crystal; space group; functional; formation energy [eV per atom]
Ti5Mn24; I-43m, no. 217; r²SCAN; -0.03
Ag7Te2Se2; Cm, no. 8; r²SCAN; -0.08
La2Pt4AuAs3; P-4m2, no. 115; r²SCAN; -0.91
Cs2Tl3Br5; C2/m; r²SCAN+rVV10; -1.34
Ti2Zn3Ga3; Pmmm; r²SCAN; -0.41
Zr6FeZn5; Immm, no. 71; r²SCAN; -0.26
La3YSb4; Cmmm, no. 65; r²SCAN+rVV10; -1.48
Fe6Zn2CN; C2/m, no. 12; r²SCAN; 0.01
Mg2PtAl3; P63/mmc, no. 194; r²SCAN; -0.54
La2CrN3; C2/c, no. 15; r²SCAN; -1.31
MnNi7As2; I4/mmm, no. 139; r²SCAN; -0.18
Ca2MgAu4Al3; P-4m2, no. 115; r²SCAN; -0.67
C16H16N4O; P-1, no. 2; r²SCAN+rVV10; -0.03
LaRhTe; F-43m; r²SCAN+rVV10; -1.26
CaMg2F6; C2/m, no. 12; r²SCAN; -3.93
Zr2Ru5GaSi2; P4/mbm, no. 127; r²SCAN; -0.74